compound & symmetry & system & functional & remark & ²⁷Al isotropic hyperfine coupling constant [MHz] & axial part b of the aluminum-27 hyperfine interaction (A∥ = A$_{iso}$ + 2b) [MHz] \\
\hline
wurtzite AlN & P63mc & Zr on Al's site next to interstitial N, charge +1, spin 1/2, about C1 symmetry, nucleus: Al with 4 N at 1.86 to 1.91 Å, 2.42 Å from the atom with the most spin & DD-PBE0 on HSE06 geometries & the isotropic part lacks core polarization & 37.9 & 5.54 \\